In4RbIBr4 (space group P4, No. 75); HSE06 hybrid DFT; calculated energy band gap: 2.20 eV
KNbO3 (potassium niobium oxide) (space group R-3, No. 148); r²SCAN, on the structure from HSE06, of the electrons alone, at long wavelengths; refractive index from the r2SCAN meta-GGA: 1.882; birefringence Δn (r2SCAN): 0.317; vs experiment: KNbO3 (Amm2): refractive index = 2.33 (at 633 nm); KNbO3 (orthorhombic, Amm2): size of the birefringence = 0.1789 (single crystal, at 532 nm)